Computed values

Crystal; System; Theory; Remark; d_min(O–Al) [Å]; Maximum O–Al bond length [Å]; d(O–W_ads) [Å]
clean α-Al2O3(0001) slab; "surface O atom (bonded to 3 Al, and to W of the adsorbate; level with the adsorbate-free surface's top heavy atom; one of 2 alike) beside reacted WF6 (split into F4W (on Al and O) and 2 × F (on Al)), coverage 0.73 per nm²"; r2SCAN+rVV10; other products may be lower; 1.94; 2.12; 2.06